DFT results

Sr3Ga3Ge2TaO14 (#150), Vac_Ge^{×} center, 46-atom supercell; hybrid DFT (HSE06); theoretical gap between filled and empty levels: 1.822 eV; net spin moment of the cell: 2 μB; largest spin moment on one atom: 0.611 μB
BaSn3O4 (P-62c), Sr substituting for Ba, 25% Sr; vdW-DF-C09; theoretical widest gap near the Fermi level: 1.798 eV; theoretical gap between filled and empty levels: 1.798 eV
Ca2ScPt7P3 (I-4m2), neutral Pt vacancy (site 2 of 4), 26-atom cell; DFT (PBEsol); density of states within about 0.4 eV of the Fermi level: 0.349 states/eV per atom
CaCu11Si (P-1), neutral Cu vacancy (next to 10 Cu), 26-atom cell; HISS; density of states within about 0.4 eV of the Fermi level: 0.229 states/eV per atom